{"compound": "hexagonal molybdenum ditelluride", "system": "copper in an interstitial position (Cu_i)", "method": "DD-RSH-CAM", "nearest-neighbor Cu-Te distance (charge state +1) [Å]": 2.48, "nearest-neighbor Cu-Te distance (charge state 0) [Å]": 2.49}
{"compound": "a single Cu adatom on one layer of pseudomorphic Rh on Ru(0001)", "method": "PBEsol", "remark": "the same calculation in r2SCAN+rVV10 missed its lab check on metal adatoms; the added element's arrangement is assumed", "adatom binding energy relative to the free atom (negative = bound) [eV]": -3.387}
{"compound": "an isolated pair of neutral Fe and In atoms", "system": "lowest electronic state found, classical scattering by the repulsive part of the potential, by centre-of-mass energy", "method": "scalar-relativistic PBE0", "remark": "not checked against measurements", "σMT(E = 100 eV) [Å²]": 4.41, "σMT(E = 300 eV) [Å²]": 2.70, "σMT(E = 1000 eV) [Å²]": 1.43, "σMT(E = 3000 eV) [Å²]": 0.771}
{"compound": "bare β-Si3N4(0001)", "system": "C atom (bonded to H, 2 C and Ru, and to Si of the surface) of intact adsorbed RuCp2, coverage 0.67 per nm²", "method": "r2SCAN+rVV10", "remark": "the surface is metastable, as it has a lower form; partly dissociated, with a bond stretched by over 18%", "d(C–H) [Å]": 1.19, "minimum C–C bond length [Å]": 1.48, "longest C–C bond length [Å]": 1.55, "d(C–Ru) [Å]": 2.42, "adsorbate–surface C–Si bond length [Å]": 1.97, "height z (z = 0 at the top heavy atom of the adsorbate-free surface) [Å]": 1.1}
{"compound": "gas-phase bond fission of SiFCl yielding SiF + Cl", "method": "PBE0-D3(BJ)//ωB97X-D3(BJ)", "remark": "not checked against measurements", "D_0 [eV]": 4.60}
{"compound": "K (single atom) / free-standing pristine hexagonal SiO2 bilayer", "method": "HSE06+rVV10 on r2SCAN+rVV10 geometries", "remark": "the same calculation in r2SCAN+rVV10 missed its lab check", "binding strength at the deepest site, measured from the isolated atom (positive if bound) [eV]": 0.45, "relative energy of the permeation transition state (reference: isolated atom) [eV]": 0.69}
{"compound": "gaseous OsCl⁺", "system": "quintet, cation of: osmium monochloride", "method": "ωB97X-D3(BJ)", "d(Os–Cl) [Å]": 2.128}
{"compound": "cubic ruthenium aluminide (RuAl)", "space_group": "Pm-3m, no. 221", "system": "solute Sn atoms, element-rich limits at μi = μi(pure element) or where a vacancy formation energy reaches zero, other compounds neglected", "method": "PBEsol on r2SCAN geometries", "remark": "the same calculation in r2SCAN missed its lab check; may not be converged with the cell's size; this route is in doubt", "equilibrium Ea for Ru-vacancy-assisted diffusion from the ground-state site, Ru-rich [eV]": 5.32, "equilibrium Ea for Ru-vacancy-assisted diffusion from the ground-state site, Al-rich [eV]": 2.82}
{"compound": "8-formula-unit BaTiO3 perovskite supercell with 5 Ca substituted for Ba", "system": "one SQS supercell, lattice and ions fully relaxed", "method": "r2SCAN+rVV10", "remark": "not checked against measurements; the perovskite cell's tilts and polarity may come from its cation order", "ΔE vs. 0.375 BaTiO3 (perovskite) + 0.625 CaTiO3 (perovskite) [meV per formula unit]": 163.2}
{"compound": "amorphous In-Ga-Zn oxide (In:Ga:Zn = 1:2:1)", "system": "O atom (neighbours Ga at 1.86 Å (which has 4 O), In at 2.13 Å (5 O), In at 2.23 Å (5 O), In at 2.31 Å (6 O); 2.62 Å from the defect) at an O vacancy (charge +2; the missing O was bonded to 1 In and 2 Ga; nearest metals Ga at 2.0 Å, In at 2.4 Å, Ga at 2.6 Å, Zn at 2.6 Å and In at 3.2 Å)", "method": "LAK with a full core hole on r2SCAN geometries", "remark": "such values missed their lab check; a learned potential made the glass; includes a lasting rearrangement of the glass", "O K-edge XAS onset shift vs. the same atom in the defect-free structure [eV]": 0.42, "O K-edge XAS centroid shift vs. the same atom in the defect-free structure [eV]": 0.22}
{"compound": "Ta 3-atom cluster on the bare (001) face of tetragonal W2N (β-Mo2N-type)", "method": "PBEsol", "remark": "the surface is metastable, as it has a lower form; the same calculation in r2SCAN+rVV10 missed its lab check; reactions weren't searched for, so a lower one may exist", "energy difference E(surface bonds broken) − E(lowest intact form) [eV]": -1.98}
{"compound": "the reaction SiH2OH* → SiHOH* + H* on W(110)", "method": "optB88-vdW//rev-vdW-DF2", "remark": "the same calculation in rev-vdW-DF2 missed its lab check", "intrinsic activation energy of the surface step, from the adsorbed reactant [eV]": 0.03}
{"compound": "gas-phase dissociation nOctSH → CH3CH2CH2CH2CH2CH2CH2 + CH2SH", "system": "parent molecule: 1-octanethiol", "method": "r2SCAN-D4//ωB97X-D3(BJ)", "remark": "not checked against measurements", "D_0 [eV]": 3.12}
{"compound": "amorphous phase of In-Ga-Zn-O with 3:1:2 cation stoichiometry", "system": "O atom (bonded to 1 In, 1 Ga and 2 Zn at 1.84 to 2.26 Å), defect-free quenched configuration #6", "method": "r2SCAN with semicore states", "remark": "such values missed their lab check; a learned potential made the glass; the sign means little, as η is near 1", "C_Q (e²qQ/h) of ¹⁷O [MHz]": 3.97}
{"compound": "precursor complex in the gas-phase ligand metathesis of Al(C2H5)3 with SiH2Cl2 giving Al(C2H5)2Cl and SiH2ClCH2CH3", "system": "multiplicity: singlet", "method": "ωB97X-D3(BJ)", "aluminum–carbon distance for the bond that the reaction cleaves [Å]": 1.97, "MBO(Al–C) for the bond broken during the reaction": 1.00, "silicon–chlorine distance for the bond that the reaction cleaves [Å]": 2.07, "MBO(Si–Cl) for the bond broken during the reaction": 1.03, "r(Al–Cl) for the bond made in the reaction [Å]": 2.65, "Mayer bond order of the Al–Cl bond formed in the reaction": 0.24}
{"compound": "*CH3CHC → *CH2CHC + *H over Ir(111)", "method": "optB88-vdW//rev-vdW-DF2", "remark": "not checked against measurements", "reaction energy at infinite separation of the adsorbed species [eV]": 0.11}
{"compound": "amorphous phase of In-Ga-Zn-O with 1:3:2 cation stoichiometry", "system": "Ga atom (bonded to 4 O; to 6 O without the defect; 2.22 Å from the defect) at an O vacancy (charge 0; the missing O was bonded to 2 In, 1 Ga and 1 Zn; nearest metals In at 1.8 Å, In at 1.9 Å, Ga at 2.2 Å, Zn at 2.5 Å and Ga at 3.6 Å)", "method": "r2SCAN", "remark": "not checked against measurements; a learned potential made the glass; with the core hole its sign may differ", "Ga 1s binding energy shift in the initial-state approximation, relative to the Ga mean in the pristine film [eV]": -0.05, "initial-state ΔBE(Ga 1s) vs. the same atom without the defect [eV]": 0.40}
{"compound": "Mo(C6H6)2 on O/Mo(110) at an O precoverage of 11.4 atoms/nm²", "system": "slab area 1.75 × 10⁻¹⁴ cm² per cell", "method": "optB88-vdW//rev-vdW-DF2", "remark": "the same calculation in rev-vdW-DF2 missed its lab check on clean surfaces; includes a transfer of charge that depends on the cell, and is probably overstated; the layer has a lower arrangement that the search missed; it binds differently on the clean surface", "weakening of adsorption relative to the clean surface (positive if weaker) [eV]": -0.20}
{"compound": "bulk crystalline MgCl2", "space_group": "R-3m", "system": "etch reaction MgCl2(s) + HI(g) → MgClI(g) + HCl(g)", "method": "rev-vdW-DF2//r2SCAN+rVV10", "remark": "only r2SCAN+rVV10 has a lab check's verdict", "overall energy of reaction per atom etched [eV]": 2.37}
{"compound": "rutile TiO2 with 2 Ti replaced by Sc and 1 oxygen vacancy in a supercell of 12 formula units", "system": "most stable configuration found, stress-free, Pm symmetry", "method": "PBEsol", "remark": "not checked against measurements; the rutile cell can't hold a distortion that may lower it", "wavenumber of the lowest-lying optic mode at the Brillouin-zone centre (35-atom cell, no LO–TO splitting) [cm⁻¹]": 82, "Gamma-point frequency of the top optical branch (35-atom cell, nonanalytic term omitted) [cm⁻¹]": 827}
{"compound": "monoclinic aluminum tribromide (AlBr3)", "space_group": "P2_1/c, no. 14", "method": "RPBE//rev-vdW-DF2", "remark": "not checked against measurements", "ΔfH at T = 298 K, harmonic, referenced to Al(s) + Br2(g) at p(Br2) = 1 bar [eV/atom]": -1.093}
{"compound": "an O vacancy near the interface of HfSiO4 on Si(001)", "system": "0.4 Å into the amorphous HfSiO4 from interface 1, the upper (001) face of Si against HfSiO4, at a site bonded to 1 Hf + 1 Si", "method": "TASK", "remark": "one site in one model; one charge is only metastable; the same calculation in HSE06 missed its lab check", "E(+1/0) − EV, with EV of Si [eV]": -0.40}
{"compound": "Mo(CO)(PF3)⁻ formation through loss of neutral CO in DEA to gaseous Mo(CO)2(PF3)", "method": "r2SCAN-D4//ωB97X-D3(BJ)", "remark": "not checked against measurements", "0 K thermochemical threshold energy [eV]": 1.30}
{"compound": "δ-Ni2Si(100) (axes b < a < c), Ni-terminated: cyclo[CCHCHCHCH]* → cyclo[CCCHCHCH]* + H*", "method": "r2SCAN+rVV10//rev-vdW-DF2", "remark": "not checked against measurements", "reaction energy at infinite separation of the adsorbed species [eV]": 0.19}
{"compound": "α-gallium nitride", "system": "beryllium at the gallium position (Be_Ga), direction-averaged, q = -1, n_def = 1e20 cm⁻³, carrier-phonon scattering not included", "method": "PBEsol (partly with r2SCAN force constants) + T-matrix and Boltzmann transport", "remark": "the same calculation in r2SCAN missed its lab check on dopants that give free carriers", "lattice thermal conductivity at room temperature with defect scattering from the mass difference only [W m-1 K-1]": 156}
{"compound": "untwisted double-layer MoS2 with staggered AbA BcB stacking order", "system": "anion sites in capitals, lowest plane first, at a biaxial strain of +4%", "method": "optB86b-vdW", "remark": "not checked against measurements", "electrostatic potential of the top vacuum region relative to the bottom one [mV]": -71.7, "interlayer shear mode frequency in the rigid-layer approximation [cm⁻¹]": 23.0, "rigid-layer breathing mode frequency [cm⁻¹]": 37.7, "ΔEVB at K (two highest valence bands) [meV]": 77, "mean on-site electrostatic potential of the top layer with respect to that of the bottom layer [mV]": -70.8}
{"compound": "cyclo[CH(O)CH2CH2CHCHCH2CH2CH]* + * → cyclo[C(O)CH2CH2CHCHCH2CH2CH]* + H* over Cu(111)", "method": "harmonic transition-state theory on RPBE//rev-vdW-DF2", "200 °C forward rate constant, log10(k/s⁻¹)": 2.7, "300 °C forward rate constant, log10(k/s⁻¹)": 4.6, "400 °C forward rate constant, log10(k/s⁻¹)": 5.9, "log10(k_rev/s⁻¹) at 300 °C, per site at unit coverages": 3.1}
{"compound": "interstitial H in amorphous InGaZnO4", "system": "charge -1, with H bonded to Zn at 1.64 Å, Ga at 1.68 Å, and 2.38 Å from the nearest O", "method": "r2SCAN", "remark": "a learned potential made the glass; this method's wavenumbers just missed their lab check", "highest H vibrational frequency in the harmonic approximation [cm⁻¹]": 1794, "q_Bader(H) [e]": -0.45}
{"compound": "gaseous (cyclopentadienyl)tris(dimethylamido)titanium (TiCp(NMe2)3)", "system": "Ti atom (bonded to 3 N and 5 C), single molecule in vacuum", "method": "r2SCAN on r2SCAN+rVV10 geometries", "ground-state QTAIM charge of Ti [e]": 1.97, "Q_Bader of Ti (final state, incl. core-hole charge) [e]": 1.67}
{"compound": "4H-SiC(0001), with one OH on each top Si atom", "system": "ordered monolayer of the aminosilane C22H49NSi (O-H* + R-SiMe2(NMe2) → O-SiMe2R* + HNMe2, R = octadecyl), molecular coverage 3.05 nm⁻², 1 per periodic cell", "method": "BEEF-vdW on rev-vdW-DF2 geometries", "remark": "not checked against measurements; on the hexagonally stacked one of this polytype's two terraces", "energy change per molecule on reaction of the gas with the uncoated surface (negative if energy is released) [eV]": -1.00}
{"compound": "beta-gallium(III) oxide", "space_group": "C2/m, no. 12", "system": "copper at the gallium position (Cu_Ga), charge 0, spin 1, on the Ga site with 6 O at a mean 2.00 Å, about Cs symmetry, nucleus: O with 3 Ga at 1.87 to 2.08 Å and 1 Cu at 1.98 Å, 1.98 Å from the atom with the most spin", "method": "PBEsol on HSE06 geometries", "¹⁷O isotropic hyperfine coupling constant [MHz]": -21.6, "anisotropic ¹⁷O hyperfine coupling constant b (A∥ = a + 2b) [MHz]": -13.5, "integrated spin magnetization in the atom's Voronoi volume [electrons]": 0.161}
{"compound": "isolated O⁰–V⁰ atom pair", "system": "positive sign corresponds to δ+ on V, lowest electronic state obtained", "method": "scalar-relativistic r2SCAN", "electric dipole moment at an internuclear distance of 0.9 Å [D]": -2.91, "electric dipole moment at an internuclear distance of 1 Å [D]": -2.04, "electric dipole moment at an internuclear distance of 1.1 Å [D]": -0.96, "electric dipole moment at an internuclear distance of 1.2 Å [D]": 0.12, "electric dipole moment at an internuclear distance of 1.3 Å [D]": 1.14, "electric dipole moment at an internuclear distance of 1.4 Å [D]": 2.07}